DFT results

Na3Cu2FeO6 (space group C2/m), ion: Na, by: vacancy, directions: 1 by a search for hops corrected in HSE06 (with a learned potential, which alone relaxed some or all structures) -> HSE06 migration energy for vacancy-mediated Na diffusion along the most favorable pathway 0.76 eV